First-principles data

According to PBEsol+D3(BJ), a (100)-oriented CuSn$_4$ surface (P4/nbm) (12.6 Å thick layer) (remark: doubtful: it includes the strain energy of another functional's geometry) has a surface formation energy of 1.13 J m⁻².

According to PET-OMat-S (machine-learned potential), a (11$\bar{2}$0)-oriented Co$_3$Al surface (P$\bar{6}$m2) (6.4 Å thick layer) has a surface formation energy of 2.04 J m⁻².

At the PBEsol level, a (100)-oriented CrCo$_5$ surface (C2/m) (14.7 Å thick layer) (remark: doubtful) shows a surface formation energy of 3.15 J m⁻².

According to r2SCAN, a (110)-oriented V$_4$MoIr$_5$ surface (P4/mmm) (5.8 Å thick layer) has a surface formation energy of 3.29 J m⁻².

According to HSEsol, a (101)-oriented Ca$_5$Ag$_4$Zn surface (P4/mmm) (14.3 Å thick layer) (remark: doubtful: it includes the strain energy of another functional's geometry) has a surface formation energy of 0.84 J m⁻².

At the HSE06 level, a (110)-oriented BaCuAs surface (I4$_1$md) (6.2 Å thick layer) shows a surface formation energy of 0.54 J m⁻².

According to r2SCAN, the (11-20) surface of CsEuS2 (R-3m) (4.1 Å film) has a surface formation energy of 0.44 J m⁻².

According to EAM (force field), a (100)-oriented PdAu$_4$Ag$_3$ surface (I4/mmm) (10.1 Å thick layer) has a surface formation energy of 1.10 J m⁻².

According to HSEsol, a (110)-oriented MgZrPd$_2$ surface (P4/mmm) (9.1 Å thick layer) (remark: doubtful: it includes the strain energy of another functional's geometry) has a surface formation energy of 1.36 J m⁻².

At the PET-OMAD-S (machine-learned potential) level, the (11-20) surface of Nb3PdS6 (R-3) (11.6 Å film) shows a surface formation energy of 0.52 J m⁻².

According to r2SCAN, a (110)-oriented CrMn$_2$Ni surface (Fm$\bar{3}$m) (4.0 Å thick layer) has a surface formation energy of 1.54 J m⁻².

According to r2SCAN, a (101)-oriented RhNi$_4$ surface (I4/mmm) (10.0 Å thick layer) has a surface formation energy of 2.34 J m⁻².